DFT results

Task: estimate the HSEsol result for AgBr3 (R-3m).
Answer: computed E$_{gap}$ 1.14 eV

Task: estimate the DFT-PBEsol result for the (100) surface plane of GdMn$_2$Si$_2$ (I4/mmm, no. 139) (slab thickness = 7.7 Å).
Answer: work function 4.08 eV

Task: estimate the DFT-r2SCAN result for the neutral Sn vacancy (V$_{\mathrm{Sn}}$) in Zr$_2$InSn (P4/mmm, no. 123) (32-site supercell, all Δμ = 0 relative to the elemental phases).
Answer: defect formation enthalpy ΔH$_f$ 2.37 eV

Q: What does DFT-HSE06 give for the (101) surface plane of HfTi$_2$Al$_4$ (I4/mmm, no. 139) (slab thickness = 12.4 Å) (remark: doubtful: it includes the strain energy of another functional's geometry)?
A: The surface energy is 1.87 J m⁻².

Task: estimate the EV93 result for Li-site Pb (Pb$_{\mathrm{Li}}$) in LiThNSe (R$\bar{3}$m, no. 166) (substitution level 1/8) (remark: doubtful: the moment doesn't fit the electron count, so bands are partly filled on this k-mesh).
Answer: total magnetic moment per cell 0.771 μB and largest local spin magnetic moment μ$_{spin}$ 0.094 μB

Q: What does DFT-HSE06 give for the (10$\bar{1}$0) surface plane of Mg$_3$Y$_2$Au$_4$ (P$\bar{3}$m1, no. 164) (slab thickness = 12.3 Å)?
A: The computed E$_{gap}$ is 0.00 eV.

Task: estimate the DFT-HSE06 result for a neutral Ru vacancy (site 2 of 2) in Ru2Ni3CuAl6 (P4mm) (48-atom cell).
Answer: DOS within ~0.4 eV of E$_F$ 0.254 states/eV per atom

Q: What does SOGGA give for the (010) surface of Sr2Ag2Ge (C2/c) (8.9 Å film) (remark: doubtful: it includes the strain energy of another functional's geometry)?
A: The surface energy is 0.76 J m⁻².